a 5-atom Mn cluster on bare GaAs(110), lowest form found, unreacted with the surface by rev-vdW-DF2 (remark: the same calculation in r2SCAN+rVV10 missed its lab check; includes a change of depth between the clusters; a larger cell may hold a lower, longer shape; rests on an intact structure that is metastable against reacting with the surface; the flat form isn't level) -> energy to split into adsorbed clusters of 3 and 2 atoms -0.08 eV
atomic N adsorbed on GaN(10-10), with one F on each top Ga and one H on each top N, coverage 1.01 per nm², reacted: NH (with H from the surface, on Ga and N) by r2SCAN+rVV10 (remark: not checked against measurements; other products may be lower) -> reactive adsorption energy from the gas (negative if exothermic) -1.91 eV
Ge(111) with 1 ML on-top H (one per top Ge) and 14.4 O/nm² adsorbed, surface unit cell of 1.25 nm² by r2SCAN+rVV10 (remark: a rebuilt layer, which a real surface needn't reach; from a provisional projection) -> mean ICOHP of the intact back bonds to Ge before the modification (surface Ge bonded to 3 O of the added atoms) -5.31 eV, mean ICOHP of the intact back bonds to Ge after the modification (surface Ge bonded to 3 O of the added atoms) -5.64 eV
amorphous mixed oxide of indium, gallium and zinc in the atomic proportions 1:4:1, O atom (bonded to 1 In and 2 Ga; 3.39 Å from the defect) at an O vacancy holding one H (charge -1; as H on metal; the missing O was bonded to 1 In, 2 Ga and 1 Zn; nearest metals Ga at 1.7 Å, Zn at 2.1 Å, In at 2.3 Å, Ga at 2.6 Å and Ga at 3.4 Å) by LAK on r2SCAN geometries (remark: such values missed their lab check; a learned potential made the glass; metals trap two of the electrons, and in HSE06 such forms are almost never as stable as charge +1; includes a lasting rearrangement of the glass) -> quadrupole coupling C_Q of ¹⁷O 4.83 MHz
freestanding (110)-oriented rutile TiO$_{2}$ (P42/mnm) film 6 cation layers thick, 2×1 surface cell, unpassivated surfaces, 1 La_Ti and 1 F_O co-doping per 38 Å² supercell, dopants in the next-to-outermost cation layer by PBEsol on r2SCAN+rVV10 geometries (remark: the same calculation in r2SCAN+rVV10 missed its lab check) -> segregation energy from the film's middle (negative if favorable) -0.488 eV per La
tetragonal (P42/nmc) HfO2 with Mg on 3.12% of the cation sites and Mo on 3.12% of the cation sites, stress-free, one quasi-random Hf30MgMoO64 cell by HSE06 on r2SCAN+rVV10 geometries (remark: the same calculation in r2SCAN+rVV10 missed its lab check) -> energy relative to the polar Pca21 phase 43.2 meV per formula unit
clean Si-Co-Si trilayer-terminated CoSi$_{2}$(111), surface Si atom (bonded to 3 Co and 2 Si, and to N of the adsorbate; 0.1 Å above the adsorbate-free surface's top heavy atom; one of 3 alike) beside intact adsorbed HfCp(NMe2)3, 0.91 nm⁻² coverage by RPBE ΔSCF on r2SCAN+rVV10 geometries (remark: its lab check passed, but had no case like this; partly dissociated, with a bond stretched by over 18%) -> core-level Si 2p3/2 binding energy (from the Fermi level, calibrated to one measured line) 99.47 eV, core-level Si 2p3/2 binding-energy shift (relative to the substrate's own line) -0.02 eV
InAlP$_{2}$ (P$\bar{4}$m2), Cd-on-Al substitution, atoms exchanged with reservoirs of the pure elements by rev-vdW-DF2 with HSE06 band edges (remark: not checked against measurements) -> formation energy with Fermi level in mid gap 1.33 eV, most stable charge with Fermi level in mid gap -1 e